Formula, Symmetry, Functional, Result
C14 Laves phase TaFe2, -, r2SCAN+D3, μ_spin(Ta) 0.26 μ_B; μ_spin(Fe) 2.51 μ_B
C14 TaMn2, -, optB88-vdW, μ_spin(Ta) 0.02 μ_B; μ_spin(Mn) 0.91 μ_B
TaV2 Laves phase, Fd-3m, r2SCAN+D4, μ_spin(Ta) 0.00 μ_B; μ_spin(V) 0.00 μ_B
monoclinic TaCl3, C2/m, DFT (LDA), μ_spin(Ta) 0.00 μ_B